Computed values

Formula & Symmetry & Method & Remark & Formation energy [eV/atom] \\
\hline
CsPbGeO$_{3}$F & No. 187 & SevenNet-0+D3(BJ) (machine-learned potential) & - & -1.62 \\
NbSn$_{2}$S$_{2}$Se$_{4}$ & No. 156 & r2SCAN+D3(BJ) & - & -0.44 \\
RbAuC$_{2}$ & No. 131 & SevenNet-0 (machine-learned potential) & - & 0.11 \\
CdTiN$_{2}$ & No. 156 & PET-OMat-S (machine-learned potential) & - & -0.58 \\
CoNi & No. 221 & optB86b-vdW & - & 0.16 \\
Li2AgTaSeS3 & P1 & r2SCAN meta-GGA & doubtful: it includes the strain energy of another functional's geometry & -0.85 \\
LiCdPS$_{4}$ & No. 82 & DFT-LDA & doubtful: it includes the strain energy of another functional's geometry & -0.68 \\
CdV$_{2}$O$_{6}$ & No. 38 & r2SCAN meta-GGA & - & -2.22 \\
Rb3CrH6 & Fm-3m & r2SCAN meta-GGA & - & -0.28 \\
Fe$_{3}$Al$_{2}$Sn & No. 164 & r2SCAN meta-GGA & doubtful & 0.11 \\
PtGe$_{3}$SSe$_{3}$ & No. 8 & BLYP & doubtful: it includes the strain energy of another functional's geometry & -0.09 \\
Sr$_{2}$Ir & No. 225 & r2SCAN meta-GGA & - & -0.12 \\
Ba$_{2}$PtO$_{2}$F$_{2}$ & No. 139 & SevenNet-l3i5 (machine-learned potential) & - & -2.47 \\
C$_{10}$H$_{6}$As$_{4}$Te$_{4}$ & No. 69 & r2SCAN+D3(BJ) & - & 0.43 \\
TaCo & No. 129 & r2SCAN meta-GGA & doubtful: a missing or small moment may come from starting with too little spin, or none & 0.04 \\
Cd2SiO4 & Pbam & GGA-PBEsol & - & -1.76 \\
ordered V$_{3}$Sn$_{0.5}$Si$_{0.5}$ & No. 200 & HSE06 hybrid DFT & - & -0.32 \\
Li$_{2}$TlAsS$_{4}$ & No. 121 & HSE06 hybrid DFT & - & -0.71 \\
Rb2ZnGeSe4 & P42/mcm & HSE06 hybrid DFT & - & -0.76 \\
Ba$_{2}$Al$_{7}$Sn & No. 115 & PET-OMat-S (machine-learned potential) & - & -0.25 \\
CaMgAg$_{2}$Al$_{2}$ & No. 164 & GGA-PBEsol & - & -0.24 \\
W2Mo2S5Te3 & P3m1 & r2SCAN+D3(BJ) & - & -0.65 \\
Cs$_{2}$TlCl$_{5}$ & No. 107 & PET-OMAD-S (machine-learned potential) & - & -1.43 \\
GeIrF$_{6}$ & No. 147 & SevenNet-0 (machine-learned potential) & - & -1.72 \\
HgSnBi2 & Fm-3m & r2SCAN meta-GGA & - & 0.21 \\
ScGa & No. 62 & r2SCAN+SOC & - & -0.70 \\
YAl$_{2}$GaN$_{4}$ & No. 65 & r2SCAN meta-GGA & - & -1.03 \\
Cu$_{2}$SiSe$_{3}$ & No. 36 & SCAN & doubtful: it includes the strain energy of another functional's geometry & -0.32 \\
Al₄CoPt₂Ta & P4/mmm, no. 123 & GGA-PBEsol & - & -0.57 \\
Cu$_{3}$BiS$_{4}$ & No. 121 & r2SCAN meta-GGA & - & -0.30 \\
MgZr$_{3}$P & No. 221 & r2SCAN meta-GGA & - & -0.42 \\
Ca$_{3}$CuN$_{2}$O & No. 123 & SevenNet-l3i5 (machine-learned potential) & - & -1.25 \\